- monolayer of WS2, one impact of a neutral 25 eV H atom, incident along the normal, on a line that passes 0.49 Å from S at the top and 1.42 Å from W 1.6 Å below the top, slab at 0 K: r2SCAN molecular dynamics (remark: the pseudopotentials make the closest collision's repulsion too low; one trajectory, not a mean) greatest depth of the H (below the host's highest atom, negative above it) 0.45 Å, closest approach of the projectile to any S atom 0.68 Å, closest approach of the projectile to any W atom 1.19 Å, greatest recoil energy of any of the slab's S atoms 4.22 eV, greatest recoil energy of any of the slab's W atoms 1.02 eV